Calculated properties

Q: What does r2SCAN+U give for KFeGaF6 (C2/c)?
A: The splitting between the top valence band and the next same-spin band is 0.00 eV and the splitting between the highest spin-up and highest spin-down valence states is 1.92 eV.

Q: What does r2SCAN+U give for SrFe3(P2O7)2 (P2_1/c)?
A: The splitting between the top valence band and the next same-spin band is 0.07 eV.

Task: estimate the r2SCAN meta-GGA result for Ba2Co3N2 (Cmce).
Answer: splitting between the top valence band and the next same-spin band 0.25 eV

Q: What does r2SCAN+U+rVV10 give for Rb3Mn2Br2Cl5 (I4/mmm)?
A: The splitting between the top valence band and the next same-spin band is 0.00 eV.

Q: What does r2SCAN+U give for Ca3V2Si4O14 (C2/c)?
A: The splitting between the top valence band and the next same-spin band is 0.00 eV and the splitting between the highest spin-up and highest spin-down valence states is 0.03 eV.

Task: estimate the r2SCAN meta-GGA result for Sr2Np2O7 (P2_1/m).
Answer: splitting between the top valence band and the next same-spin band 0.11 eV

Task: estimate the r2SCAN meta-GGA result for Na3RuO4 (C2/m).
Answer: splitting between the top valence band and the next same-spin band 0.07 eV

Task: estimate the r2SCAN+U+rVV10 result for Cs2TlCrI6 (Fm-3m).
Answer: splitting between the top valence band and the next same-spin band 0.00 eV